Simulation summary

We ran r²SCAN on NbRh3In2 (P4/mmm) and found that its density of states within about 0.4 eV of the Fermi level is 0.531 states/eV per atom, its shear modulus (Hill average) is 72.93 GPa, its Young's modulus (Hill average) is 193.8 GPa, its elastic constant C11 is 273.3 GPa, its elastic constant C12 is 131.8 GPa and its elastic constant C13 is 158.1 GPa. We ran HSE on Mg3Au2InGe3 (Cm) and found that its density of states within about 0.4 eV of the Fermi level is 0.267 states/eV per atom. When ZnWO4(010) (P2_1/c) (7.0 Å film) is calculated with GGA-PBEsol, the ionization energy is 7.33 eV. When LaRu2P2 (I4/mmm) is calculated with PET-OMat-S (machine-learned potential), the volume is 17.8 Å³/atom. We ran r²SCAN on Al_Si in NiSi (Pmmn) (6.25% Al) and found that its density of states within about 0.4 eV of the Fermi level is 0.232 states/eV per atom. We ran GGA-PBEsol on neutral V_Ni (4-fold site) in Y2Ni3IrGe4 (P-4m2) (30-atom cell) and found that its density of states within about 0.4 eV of the Fermi level is 0.479 states/eV per atom. When N_S (5-fold site) in Mn2SnS4 (Cmmm) (1 in 16) is calculated with r²SCAN, the lattice constant a is 7.233 Å, the lattice constant b is 10.34 Å, the lattice constant c is 3.643 Å, the mean distance from the doped site to its 5 nearest neighbours is 2.153 Å and the change in volume per atom is -3.220 %. We ran GGA-PBEsol on a K-for-Rb substitution in cubic perovskite RbUO3 (on 1 of 8 sublattice sites) and found that its substitution energy is -0.08 eV. We ran DD-RSH-CAM on InAl3AsP3 (Pmm2) and found that its calculated band gap is 2.14 eV. We ran r2SCAN+rVV10 on Co_Ni (site 3 of 3) in Mn2Ni5Ge (Pbam) (1 in 20) and found that its density of states within about 0.4 eV of the Fermi level is 0.426 states/eV per atom, its spin polarisation near the Fermi level is -12.05 %, its net spin moment of the cell is 41.88 μB and its largest spin moment on one atom is 3.715 μB. When Sc substituting for In (6-fold site) in In5Se8 (I-4m2) (1 in 10) is calculated with optB88-vdW (remark: doubtful: the average over energy may be far from the value at the Fermi level itself, and can even change the other way), the density of states within about 0.4 eV of the Fermi level is 0.669 states/eV per atom. We ran LDA on the (100) surface of Sc5GeTe5 (C2/m) (18.1 Å film) and found that its density of states within about 0.2 eV of the Fermi level is 0.427 states/eV per atom. We ran r²SCAN on SnS(001) (P4/nmm) (5.7 Å film) and found that its ionization energy is 4.74 eV. Experiment gives SnS (Pnma) an ionisation energy of 4.71 eV (single crystal, 300 K, XPS). When Si_Al (site 1 of 3) in h-TiAl2 (1 in 24) is calculated with BLYP (remark: doubtful: it includes the strain energy of another functional's geometry), the substitution energy is 0.36 eV. When RbTl2F7(100) (Cmmm) (3.4 Å film) is calculated with GGA-PBEsol, the ionization energy is 8.71 eV. We ran PBEsol+DMFT on Nb4W2Mo3 (P-3m1) and found that its largest lasting moment of a d shell in the paramagnet is 0.077 μB and its largest instantaneous moment of a d shell is 1.753 μB.